{"compound": "ordered In0.5Ga1.5NAs", "space_group": "R3m", "method": "r2SCAN+SOC", "volume [Å3/atom]": 18}
{"compound": "ordered ZnGa0.5Al1.5O4", "space_group": "R-3m", "method": "HSE06+BSE", "BSE refractive index at 589 nm": 1.882}